Simulation summary

DFT-HSE06 gives the point defect H_i in ordered Hf0.5Zr0.5O2 [Pc] (polar orthorhombic phase, Hf and Zr in alternate (001) planes, charge 0, spin 1/2, about C1 symmetry, nucleus: O with 2 Zr at 2.12 to 2.29 Å and 2 Hf at 2.13 to 2.20 Å, 2.29 Å from the atom with the most spin) (remark: this charge is never the stable one) a ¹⁷O A-tensor eigenvalue of smallest magnitude of -1.38 MHz, a ¹⁷O A-tensor eigenvalue of intermediate magnitude of -1.97 MHz, an oxygen-17 hyperfine interaction tensor eigenvalue farthest from zero of -10.9 MHz and a core correction A1c to the ¹⁷O Fermi-contact hyperfine coupling of 1.41 MHz.

PBEsol on rescaled r²SCAN geometries gives the point defect B_i in Rh [Fm-3m] (B2H6 and H2 partial pressures of 1 bar each, compound formation neglected) (remark: the same calculation in r2SCAN missed its lab check on heats of solution; beyond the dilute limit, so only a formal value) a log₁₀ solubility of B (B/host atomic ratio) at 100 °C of 8.5, a log₁₀ solubility of B (B/host atomic ratio) at 400 °C of 7.0 and a log₁₀ solubility of B (B/host atomic ratio) at 800 °C of 6.3.

LAK on r²SCAN geometries predicts that an O atom (bonded to 1 In, 2 Ga and 1 Zn; 2.47 Å from the defect) at an O vacancy holding one H (charge -1; as H on metal; the missing O was bonded to 1 In, 1 Ga and 1 Zn; nearest metals In at 1.5 Å, Ga at 1.6 Å, Ga at 2.6 Å, Ga at 3.5 Å and Ga at 3.6 Å) in amorphous InGaZnO4 (remark: such values missed their lab check; a learned potential made the glass; the structure isn't a minimum in HSE06; metals trap two of the electrons, and in HSE06 such forms are almost never as stable as charge +1) has a ¹⁷O quadrupolar coupling constant C_Q of 1.84 MHz.

BEEF-vdW on rescaled rev-vdW-DF2 geometries predicts that F diffusion toward the bulk at the Si-terminated NiSi2(111) surface (F at 2.0 at./nm², from its strongest binding site on the surface to its strongest within 2.58 Å below it) (remark: not checked against measurements; a whole plane shifted sideways, so it may depend on the slab's size; a lower route may have been missed) has an overall ΔE‡ (no ZPE correction) of 4.42 eV.

r²SCAN-D4//PBE0-D3(BJ) gives the gas-phase reaction SiI3N(CH3)2 → CH3NCH2 + SiHI3 (remark: the same calculation in ωB97M-V missed its lab check on main-group barriers) an activation enthalpy ΔH‡ at 298 K, one step of 276.3 kJ/mol.

ωB97M-V//ωB97X-D3(BJ) gives the gas-phase dissociative ionization e⁻ + Sn(vinyl)3 → Sn(vinyl)2⁺ + C2H3 + 2 e⁻ (remark: not checked against measurements) a 0 K thermochemical limit for the reaction of 9.58 eV.

DFT-r2SCAN gives the point defect Va_La in Al2La [Fd-3m] (remark: this method missed its lab check on diffusion in compounds) an effective energy of formation of the defect at 300 °C, stoichiometric crystal of 1.37 eV.

r²SCAN+rVV10 predicts that the etch step (*N)2SiF2 + HF(g) + NH3(g) → (*N)SiF3 + *NH + NH3(g) (HF breaking the Si-N back bond, with NH3 as the proton's relay; once the site has reacted with 1 HF) on amorphous Si3N4 terminated with 4.3 F atoms and 4.3 NH groups per nm² (fourfold-coordinated Si, initially 1.58/1.58 Å from its F neighbors and 1.72/1.74 Å from its N neighbors, 1.72 Å bond dissociates, 1.16 nm² simulation cell) (remark: one patch of a glass that a learned potential made; one site of one small amorphous model; the surface is metastable, as it has a lower form) has a zero-point energy correction to the TS energy with respect to the isolated reactants of 0.11 eV.

HISS gives F on O's site in amorphous In-Zn oxide (In:Zn = 1:3) (at an O site originally bonded to Zn at 1.95 Å, Zn at 2.00 Å, Zn at 2.03 Å, In at 2.05 Å, Fermi level at the conduction band minimum, against ½F2 and ½O2) (remark: a learned potential made the glass; not checked against measurements; one site in one model) an E_form, charge state +1 of -0.38 eV.

DFT-r2SCAN predicts that Cl on O's site next to F on O's site in alpha-Al2O3 [R-3c] (charge 0, atom: F with 2 Al at 1.75 to 1.88 Å and 2 O at 2.28 Å, part of the defect) has a ground-state partial charge on fluorine from Bader analysis of -0.95 e.

transition-state theory on optB88-vdW//r²SCAN+rVV10 gives (cyclopentadienyl)tris(dimethylamido)hafnium adsorbed on a full inhibitor layer of diethyl sulfide (bound by Et2S → C2H5S* + C2H5*; 2.5 per nm²), less one molecule per cell, on clean Ru(0001) (1.57 nm² surface unit cell) (remark: not checked against measurements; with estimated vibrations) an Arrhenius activation energy for molecular desorption (250 °C) of 1.75 eV, a base-10 logarithm of the rate constant for desorption of the intact molecule in s⁻¹ at 150 °C of 3.0, a base-10 logarithm of the rate constant for desorption of the intact molecule in s⁻¹ at 250 °C of 7.0 and a base-10 logarithm of the rate constant for desorption of the intact molecule in s⁻¹ at 350 °C of 9.7.

RPBE//r²SCAN+rVV10 gives the etch step CH3F(g) → CH3 (on 1 O) + F (on 1 Mg) (CH3F breaking its C-F bond) on bare (100) surface of MgO (1.41 nm² supercell) (remark: not checked against measurements) a pre-reaction adsorption energy (negative = favorable) of 0.06 eV and a product energy relative to the separated reactants of 0.22 eV.

DFT-r2SCAN gives Ru interstitial in hydrogenated amorphous silicon carbonitride (a-SiCN:H, 21 at.% H) (net charge 0, mean of per-cell minimum-energy sites) (remark: the glass is a bond-switching model; the guest binds to a flaw of the glass in some cells) a Bader charge of Ru of -0.24 e and a total spin moment M_tot of 0 μB.

CCSD(T)//ωB97X-D3(BJ) gives the electron-attachment-induced fragmentation of vapor-phase ClNO into NCl⁻ and neutral O (remark: not checked against measurements) a 0 K thermochemical limit for the reaction of 4.60 eV.

DFT-r2SCAN predicts that polar orthorhombic (Pca21) Hf0.5Zr0.5O2 ((111) film at +3% biaxial strain, one quasi-random Hf16Zr16O64 cell) (remark: not checked against measurements) has an a of 5.343 Å, a b of 5.117 Å and a cell parameter c of 5.125 Å.

DFT-r2SCAN predicts that the Si_Hf-Nb_Hf complex in monoclinic HfO2 [P2_1/c] (charge +1, C1 symmetry, local vibrational mode: the highest of 2, mainly a stretch of O-Si) (remark: its lab check passed, but had no case like this) has a ²⁸Si→³⁰Si isotope shift of the harmonic frequency for the defect's Si atom of -5.6 1/cm and a ¹⁶O → ¹⁸O isotope shift of the harmonic frequency for an O atom 1.64 Å from the defect Si atom of -38.5 1/cm.